Be2CoCl6 in C2/c, #15 / r²SCAN+U / magnetization M: 0.00 Bohr magnetons per atom
Ca4MnNb3N8 in R-3m, #166 / DFT-r2SCAN / magnetization M: 0.28 Bohr magnetons per atom
NiWO4 in P21/c / r²SCAN+U / magnetization M: 0.00 Bohr magnetons per atom
CoIr3Ga4 in I4/mmm, #139 / DFT-r2SCAN / magnetization M: 0.00 Bohr magnetons per atom
Cr2GeVS6 in R3, #146 / DFT-r2SCAN / magnetization M: 0.00 Bohr magnetons per atom
ZnInCrSe4 in Imma, #74 / DFT-r2SCAN / magnetization M: 0.00 Bohr magnetons per atom
Rb6GeF12 in R-3, #148 / DFT-r2SCAN / magnetization M: 0.11 Bohr magnetons per atom
RbMnVI6 in C2 / r²SCAN+U+rVV10 / magnetization M: 0.78 Bohr magnetons per atom